formula & space group & system & functional & remark & result \\
\hline
MgZn2O3 & Imm2 & +2% uniaxial strain along [010], other dimensions held & GGA-PBE & - & total energy per atom referenced to zero strain 2.778 meV/atom; uniaxial stress σ (positive in tension) 3.873 GPa \\
δ-AuSn & - & +2% uniaxial deformation along [1$\bar{1}$00] & PET-OMAD-S (machine-learned potential) & - & total energy per atom referenced to zero strain 1.554 meV/atom; uniaxial stress σ (positive in tension) 1.152 GPa \\
BiLiO$_3$ & R$\bar{3}$c & -1% biaxial strain parallel to (0001) & GGA-PBEsol & - & total energy per atom referenced to zero strain 1.804 meV/atom; mean in-plane stress (negative in compression) -2.151 GPa \\
AuInMnZr & P4mm & +1% biaxial strain parallel to (110) & SevenNet-l3i5 (machine-learned potential) & doubtful: it relaxed to a cell whose proportions differ from the given one's by over 8% & total energy per atom referenced to zero strain 1.526 meV/atom; mean in-plane stress (negative in compression) 1.291 GPa \\
BrNSn$_2$ & - & 2D sheet, ε$_{yy}$ = +1.6%, other strain components zero, y in-plane and ⊥ shortest lattice vector & GGA-PBE & - & total energy per atom referenced to zero strain 0.486 meV/atom; uniaxial stress (tension positive) 0.600 N/m \\
Al$_4$TaTi & Imma & +0.8% biaxial strain parallel to (100) & SevenNet-0 (machine-learned potential) & - & total energy per atom referenced to zero strain 0.596 meV/atom; mean in-plane stress (negative in compression) 0.746 GPa \\
wurtzite MgSe & P6$_3$mc & +1.5% biaxial strain parallel to (11$\bar{2}$0) & MACE-MPA-0 (machine-learned potential) & - & total energy per atom referenced to zero strain 2.803 meV/atom; mean in-plane stress (negative in compression) 1.118 GPa \\
AlCu & P4/mmm & -1% biaxial strain parallel to (110) & PET-OMAD-S (machine-learned potential) & doubtful: it relaxed to a cell whose proportions differ from the given one's by over 8% & total energy per atom referenced to zero strain 2.071 meV/atom; mean in-plane stress (negative in compression) -2.524 GPa \\
BiSb & R3m & +4.5% uniaxial deformation along [0001] & SCAN & - & total energy per atom referenced to zero strain 6.539 meV/atom; uniaxial stress σ (positive in tension) 1.396 GPa \\
Ga$_5$InN$_6$ & P3m1 & +1% biaxial strain parallel to (0001), zero out-of-plane strain & PET-MAD-S 1.6 (machine-learned potential) & - & total energy per atom referenced to zero strain 3.221 meV/atom; mean in-plane stress (negative in compression) 4.161 GPa \\
tetragonal O$_2$Zr & - & uniaxial ε_[110] = +3.6%, ε$_⊥$ = 0 & LDA & - & total energy per atom referenced to zero strain 21.01 meV/atom; uniaxial stress σ (positive in tension) 16.89 GPa \\
HfO$_8$TiZr$_2$ & P$\bar{4}$2m & -0.75% biaxial strain parallel to (001) & PET-OMat-S+D3(BJ) (machine-learned potential) & - & total energy per atom referenced to zero strain 1.512 meV/atom; mean in-plane stress (negative in compression) -3.082 GPa \\